CdInAlO4 (R3m, no. 160) (shear strain of +2.25% between the [11-20] and [0001] directions) was studied in DFT (PBE), where its mean electron effective mass equals 0.21 electron masses.
FeNi2 (Cmcm, no. 63) was studied in DFT (PBE), where its density equals 8.566 g/cm³, its mean distance to the nearest neighbour equals 2.484 Å, its lattice constant a equals 3.536 Å, its lattice constant b equals 10.69 Å and its lattice constant c equals 3.554 Å. In the lab, FeNi2 (awaruite, Pm-3m) shows a density of 8.1 g/cm³ (natural mineral, specific gravity, minor Co, S and SiO2).
Au2CuIn (P3m1) was studied in DFT (PBE), where its density of states within about 0.2 eV of the Fermi level equals 0.271 states/eV per atom and its mean Fermi velocity equals 8.782 10⁵ m/s.
tetragonal BTO was studied in DFT (PBE) (remark: doubtful: it includes the strain energy of another functional's geometry), where its energy relative to the Amm2 structure equals 2.14 meV/atom.